- orthorhombic GdFeO3: r2SCAN+U maximum local spin magnetic moment μ_spin within a sphere 6.85 μ_B, average spin splitting in the highest 1 eV of occupied states 0.014 eV, average spin splitting in the lowest 1 eV of unoccupied states 0.006 eV, E(best non-AM order) − E(best AM order) 0.4 meV per magnetic atom
- monoclinic NiPtSi2 (P2_1/m, no. 11): DFT (r2SCAN) free-carrier plasma frequency 4.68 eV, rms Fermi velocity ⟨v_F²⟩^(1/2) 5.59 ×10⁵ m/s, ρ0λ product 14.2 ×10⁻¹⁶ Ω m², lowest plasma frequency ωp 4.16 eV, ħω_p (max) 5.13 eV, product of bulk resistivity and mean free path (ρ0λ) along the optimal axis 12.5 ×10⁻¹⁶ Ω m²
- RbPuOsO6 (Imma): hybrid DFT (HSE06) computed Eg^dir 0.90 eV
- Na2SrCoV2O8 (P21/c): hybrid DFT (HSE06) computed Eg^dir 3.83 eV
- triclinic Cs2Al2O(PO4)2 (P-1, no. 2): r2SCAN shifted to the HSE06 gap lowest photon energy with direct absorption coefficient α_dir ≥ 1 μm⁻¹ 7.57 eV, computed optical absorption onset relative to Eg 0.76 eV, lowest photon energy with direct absorption coefficient α_dir ≥ 10 μm⁻¹ 8.65 eV, absorption coefficient at 589 nm from direct transitions 0.00 per μm, ideal solar cell efficiency for a 0.5 μm thick absorber with direct absorption only 0.0 %
- monoclinic C17H13N3OS (P2_1/m, no. 11): r2SCAN+rVV10 average partial charge on carbon by Bader partitioning 0.21 e, average partial charge on hydrogen by Bader partitioning 0.08 e, average partial charge on oxygen by Bader partitioning -1.11 e, average partial charge on nitrogen by Bader partitioning -1.27 e, average partial charge on sulfur by Bader partitioning 0.40 e
- rhombohedral K2BaZn3F12 (R-3m, no. 166): DFT (r2SCAN) transport spin polarization -100 %
- hexagonal Ta6CoAl2 (P-62m, no. 189): DFT (r2SCAN) interband imaginary permittivity ε″ at 0.5 eV 41, interband imaginary permittivity ε″ at 0.75 eV 39, interband imaginary permittivity ε″ at 1 eV 33, interband imaginary permittivity ε″ at 1.25 eV 31, interband imaginary permittivity ε″ at 1.5 eV 31, interband imaginary permittivity ε″ at 2 eV 22
- K2Ca4USi4O16 (P-1): r2SCAN shifted to the HSE06 gap n(589 nm) at 51° from the b axis 1.65, refractive index at 589 nm for light polarized at 35° to a 1.68, refractive index at 21° from [001] at a wavelength of 589 nm 1.71
- rhombohedral Sc3ZrFe8 (R3m, no. 160): DFT (r2SCAN) worst-axis ρ0λ 25.8 ×10⁻¹⁶ Ω m², transport spin polarization 59 %
- L21 CuAuZn2: DFT (r2SCAN) position of the reflectivity dip 520 nm, reflectance at the dip 39 %
- rhombohedral KAtBr2 (R-3m, no. 166): hybrid DFT (HSE06) computed Eg 2.45 eV
- monoclinic Ba2BSe4 (P2_1/m, no. 11): r2SCAN+rVV10 11 component of the elastic stiffness tensor in Voigt notation 49.8 GPa, 12 component of the elastic stiffness tensor in Voigt notation 19.9 GPa, 13 component of the elastic stiffness tensor in Voigt notation 18.0 GPa, 22 component of the elastic stiffness tensor in Voigt notation 91.7 GPa, 23 component of the elastic stiffness tensor in Voigt notation 26.2 GPa, 33 component of the elastic stiffness tensor in Voigt notation 42.2 GPa
- BaCa2MnCl8 (P2/m): hybrid DFT (HSE06) computed Eg^dir 5.61 eV
- monoclinic Ti8GaGe2 (C2/m, no. 12): DFT (r2SCAN) 44 component of the elastic stiffness tensor in Voigt notation 91.5 GPa, 55 component of the elastic stiffness tensor in Voigt notation 42.6 GPa, 66 component of the elastic stiffness tensor in Voigt notation 100 GPa, 15 component of the elastic stiffness tensor in Voigt notation 5.1 GPa, 25 component of the elastic stiffness tensor in Voigt notation 24.6 GPa, 35 component of the elastic stiffness tensor in Voigt notation -16.6 GPa
- tetragonal TiV2PdN (P4/mmm, no. 123): DFT (r2SCAN) d ln M/d ln V 1.80, modulus of hydrostatic compression 198 GPa
- rhombohedral CsIn2NpBr6 (R3, no. 146): r2SCAN+U Np spin moment magnitude (with SOC) 3.65 μ_B, net μ_spin (SOC) 3.88 μB per formula unit
- orthorhombic CaY3Au2 (Pmc2_1, no. 26): DFT (r2SCAN) Vzz at the Ca nucleus -0.30 ×10²¹ V/m², Ca-site field-gradient asymmetry parameter 0.13, Ca NQCC (absolute value) 0.294 MHz, highest zero-field quadrupole resonance frequency of the Ca nuclei 0.063 MHz
- cubic K4CaNp3O12 (Im-3m, no. 229): r2SCAN+U mean Bader atomic volume of potassium 18.4 Å3, mean Bader atomic volume of calcium 11.9 Å3, mean Bader atomic volume of neptunium 13.9 Å3, mean Bader atomic volume of oxygen 15.3 Å3
- monoclinic Ag2In2Te3Se (C2, no. 5): r2SCAN+rVV10 46 component of the elastic stiffness tensor in Voigt notation -0.4 GPa
- monoclinic MnTaTe4 (P2/m, no. 10): r2SCAN+rVV10 Mn–Te nearest-neighbor distance 2.73 Å, Ta–Te nearest-neighbor distance 2.78 Å
- CdV2O(PO4)2 (Pnma): r2SCAN+U magnetic moment per atom 0.29 Bohr magnetons per atom
- rhombohedral Hf5N4 (R-3m, no. 166): hybrid DFT (HSE06) computed Eg 0.00 eV
- trigonal BaCoPuO6 (P-31c, no. 163): r2SCAN+U Co–O nearest-neighbor distance 1.92 Å, Pu–O nearest-neighbor distance 2.00 Å, Ba–O nearest-neighbor distance 2.67 Å
- MgHfPt2 (P4/mmm): DFT (r2SCAN) computed Eg 0.00 eV
- monoclinic SmP5O14 (P2_1/c, no. 14): DFT (r2SCAN) electron effective mass 0.56 m_0
- C16H18NO3P (P-1): r2SCAN+rVV10 electron mass 14° off the a-axis 4.0 m_0, electron effective mass at 16° from the normal to the ac plane 11 m_0
- Na2PbMnBr6 (R3): r2SCAN+U+rVV10 mean atomic volume 29.6 A^3/atom
- monoclinic AgCuF4 (P2_1/c, no. 14): DFT (r2SCAN) 11 component of the elastic stiffness tensor in Voigt notation 104 GPa, 12 component of the elastic stiffness tensor in Voigt notation 61.1 GPa, 13 component of the elastic stiffness tensor in Voigt notation 50.7 GPa, 22 component of the elastic stiffness tensor in Voigt notation 75.8 GPa, 23 component of the elastic stiffness tensor in Voigt notation 33.4 GPa, 33 component of the elastic stiffness tensor in Voigt notation 92.6 GPa
- tetragonal La2Rh3IrGe4 (P-4m2, no. 115): DFT (r2SCAN) ε′(633 nm) -1.0, imaginary part of the dielectric function at 633 nm 14
- CsLiZn2Br6 (C2/c): r2SCAN+rVV10 energy above the convex hull 60 meV atom⁻¹, crystal binding energy relative to isolated atoms 2.81 eV per atom, crystallographic density Dx 3.59 g/cc
- RaAgBr3 (C2/m): r2SCAN+rVV10 Ag–Br nearest-neighbor distance 2.64 Å, Ra–Br nearest-neighbor distance 3.30 Å